First-principles data

Q: What does PBEsol on HSE06 bands give for n-type carriers in beta-BeO?
A: The total density-of-states effective mass at 300 K is 0.58 m_0, the effective DOS N_eff (T = 300 K) is 1.1 ×10¹⁹ per cm³, the modelled thermoelectric power at 1 × 10¹⁸ carriers/cm³ and 300 K is -380 μV K⁻¹, the modeled maximum power factor at 300 K is 23 μW/(cm K²), the optical dielectric constant is 2.80 and the total dielectric constant (electronic + ionic) is 6.8.

Q: What does r2SCAN give for CsNbB2O6 (Pmn21) (remark: signs depend on the cell's orientation)?
A: The SHG tensor component d33 is 1.31 pm/V, the SHG tensor component d31 is -0.42 pm/V and the SHG tensor component d32 is -0.06 pm/V.

Q: What does r2SCAN give for orthorhombic Nb2ZrC2 (Immm, #71)?
A: The bulk resistivity at room temperature is 18.0 μΩ cm.

Q: What does r2SCAN+SOC give for free holes in tetragonal ordered SrTe0.8S0.2 (I4/mmm, #139)?
A: The thermopower S with 1e+18 carriers/cm³ at 300 K is 417 μV K⁻¹, the thermopower S with 1e+19 carriers/cm³ at 300 K is 226 μV K⁻¹, the thermopower S with 1e+20 carriers/cm³ at 300 K is 83 μV K⁻¹ and the thermopower S with 1e+21 carriers/cm³ at 300 K is 29 μV K⁻¹.

Task: estimate the r2SCAN+SOC result for tetragonal ordered HgTe0.75S0.25 (P-4m2, #115) (remark: The undoped crystal's own electrons and holes change the coefficient by 10 μV/K or more up to 10¹⁹ per cm³ at 300 K, up to 10²⁰ at 600 K and up to 10²⁰ at 900 K, and the second set's often at heavier doping and lower temperature too. Those values, of which some even have their sign reversed, hang on the gap, and on giving electrons and holes the same relaxation time. r2SCAN usually makes a gap too narrow. HSE06 gives these bands a gap of 0.02 eV).
Answer: intrinsic conductivity per unit relaxation time (σ/τ) at T = 300 K 0.59 ×10¹⁸ per Ω m s, intrinsic conductivity per unit relaxation time (σ/τ) at T = 600 K 1.8 ×10¹⁸ per Ω m s and intrinsic conductivity per unit relaxation time (σ/τ) at T = 900 K 3.4 ×10¹⁸ per Ω m s

Q: What does r2SCAN+U give for tetragonal VAg2F6 (P4_2/mnm, #136)?
A: The theoretical E_g^dir is 1.23 eV.

Q: What does r2SCAN+U+rVV10 give for scacchite (MnCl2) (R-3m, #166) (at 300 K)?
A: The lattice thermal conductivity along the a axis within a single 100 nm grain is 4.4 W/(m K), the lattice thermal conductivity along the b axis within a single 100 nm grain is 4.4 W/(m K) and the intragranular κ_lat along the c axis (grain size 100 nm) is 0.73 W/(m K).

Q: What does r2SCAN give for Ca3SbN (Pm-3m) (at 600 K)?
A: The heat-carrier mean free path (median) is 5.3 nm, the median group velocity v_g of the heat carriers is 2.9 km s⁻¹ and the median lifetime of the phonons responsible for heat conduction is 2.8 ps.

Q: What does HSE06 give for monoclinic HfSrGeO5 (C2/c, #15)?
A: The optical dielectric constant is 3.34, the index of refraction is 1.83, the birefringence Δn is 0.058, the below-bandgap Fresnel reflectance is 0.086 and the electronic polarisability is 11.7 Å³ per formula unit.

Q: What does r2SCAN+SOC give for triclinic ordered GeSe0.875S0.125 (P-1, #2) (remark: The undoped crystal's own electrons and holes change the coefficient by 10 μV/K or more up to 10¹⁸ per cm³ at 900 K, and the second set's often at heavier doping and lower temperature too. Those values hang on the gap, and on giving electrons and holes the same relaxation time. r2SCAN usually makes a gap too narrow. HSE06 gives these bands a gap of 1.39 eV)?
A: The electrical conductivity per relaxation time σ/τ of the undoped material in its most conductive direction at 600 K is 0.00054 ×10¹⁸ per Ω m s, the electrical conductivity per relaxation time σ/τ of the undoped material in its most conductive direction at 900 K is 0.030 ×10¹⁸ per Ω m s, the σ_2/τ (undoped, 600 K) is 0.00017 ×10¹⁸ per Ω m s, the σ_2/τ (undoped, 900 K) is 0.013 ×10¹⁸ per Ω m s, the relaxation-time-normalized conductivity at 600 K (undoped, third-highest principal value) is 0.00012 ×10¹⁸ per Ω m s and the relaxation-time-normalized conductivity at 900 K (undoped, third-highest principal value) is 0.0088 ×10¹⁸ per Ω m s.

Q: What does r2SCAN+U+rVV10 give for orthorhombic CoCs2Cl4 (Pnma, #62)?
A: The vibrational contribution to the free energy at 50 K is 21 meV atom⁻¹, the vibrational contribution to the free energy at 100 K is 12 meV atom⁻¹, the vibrational contribution to the free energy at 200 K is -18 meV atom⁻¹, the vibrational contribution to the free energy at 298 K is -60 meV atom⁻¹, the vibrational contribution to the free energy at 600 K is -233 meV atom⁻¹ and the vibrational contribution to the free energy at 1000 K is -521 meV atom⁻¹.

Q: What does r2SCAN give for hexagonal BeS (P6_3mc, #186) (remark: signs depend on the cell's orientation)?
A: The piezoelectric coefficient e15 is 0.13 C/m², the piezoelectric coefficient e31 is 0.13 C/m² and the piezoelectric coefficient e33 is -0.28 C/m².